Simulation summary

| Formula | Space group | Case | Method | Result |
|---|---|---|---|---|
| TlLa2I2 | R-3m, rhombohedral | - | r²SCAN+rVV10 | volumetric mass density 6.29 g/cm3; decomposition energy (negative if stable) 38 meV/atom; cohesive energy (E_coh) 3.93 eV atom⁻¹; density of states at the Fermi level 0.49 per eV per atom |
| Lu15Bi16ZrO48 | R3 | - | r²SCAN | volumetric mass density 9.30 g/cm3; decomposition energy (negative if stable) 67 meV/atom; cohesive energy (E_coh) 5.56 eV atom⁻¹; density of states at the Fermi level 0.10 per eV per atom |
| Ca4Ir6O19 | I23 | - | r²SCAN | volumetric mass density 7.19 g/cm3; decomposition energy (negative if stable) 36 meV/atom; cohesive energy (E_coh) 5.15 eV atom⁻¹; density of states at the Fermi level 0.19 per eV per atom |
| Mg31NbC48 | Cm, monoclinic | - | r²SCAN | volumetric mass density 2.72 g/cm3; decomposition energy (negative if stable) 145 meV/atom; cohesive energy (E_coh) 5.18 eV atom⁻¹ |
| Mn5Fe5Si6 | Amm2, orthorhombic | non-spin-polarized | r²SCAN | volumetric mass density 6.99 g/cm3; cohesive energy (E_coh) 4.26 eV atom⁻¹; density of states at the Fermi level 0.85 per eV per atom |
| CuCdAlTe3 | Cm | - | r²SCAN+rVV10 | volumetric mass density 5.52 g/cm3; decomposition energy (negative if stable) 15 meV/atom; cohesive energy (E_coh) 3.19 eV atom⁻¹ |
| Sr3OTe2 | Pnma | - | r²SCAN | volumetric mass density 4.69 g/cm3; decomposition energy (negative if stable) 51 meV/atom; cohesive energy (E_coh) 4.43 eV atom⁻¹ |
| GdPd3 | Pm-3m | - | r²SCAN | volumetric mass density 11.34 g/cm3; decomposition energy (negative if stable) -156 meV/atom; cohesive energy (E_coh) 4.93 eV atom⁻¹; density of states at the Fermi level 0.26 per eV per atom |